Calculated properties

r²SCAN run on ZnPt6Ni in P4/mmm finished: largest sphere-integrated spin magnetisation = 1.06 μ_B
r²SCAN run on Ti3Mn3Ge2Si in P-62m finished: electric field gradient Vzz at Si = -1.26 ×10²¹ V/m², quadrupole asymmetry parameter for silicon = 0.00